When a (11-20)-oriented Bi2AsS surface in #166 (4.0 Å thin film) is calculated with DFT-LDA, the surface energy is 0.38 J/m².
When AlInGe2O7 in Imma is calculated with r²SCAN, the volume is 9.9 Å³ per atom.
When La incorporated on the Sr sublattice in SrAuSbSe3 in #11 (on 1 of 4 sublattice sites) is calculated with r²SCAN+SOC (remark: doubtful: it includes the strain energy of another functional's geometry), the substitution energy is -0.49 eV.
When S incorporated on the O sublattice in La3AlO in #221 (on 1 of 8 sublattice sites) is calculated with GGA-PBEsol (remark: doubtful), the substitution energy is 3.41 eV.